First-principles data

At the LDA level, monoclinic RuO4 (space group C2/c, no. 15) (-0.75% equibiaxial strain in (100)) shows an orientationally averaged effective hole mass (harmonic average) of 1.736 mₑ, an energy relative to the unstrained structure of 0.256 meV/atom and a mean biaxial stress (tension positive) of -0.445 GPa. At the TPSS level, monoclinic In2Ge2O7 (-1% uniaxial strain parallel to [010]) (remark: doubtful) shows an orientationally averaged effective hole mass (harmonic average) of 1.225 mₑ.